Compound & Symmetry & System & Method & N(E) within ~0.2 eV of EF [states/eV per atom] \\
\hline
Ti3TaMo8 (001) & Immm & thickness t = 4.8 Å & hybrid DFT (HSE06) & 0.753 \\